the Cu-Au-Ag-Zn compound Cu$_3$AuAg$_2$Zn$_8$ [Pm] was studied in SG4 (remark: doubtful: it includes the strain energy of another functional's geometry), where its Au$_2$AgZn$_4$–Cu$_2$AgZn$_4$ mixing energy (R$\bar{3}$m endmembers as reference) equals 19.94 meV per atom.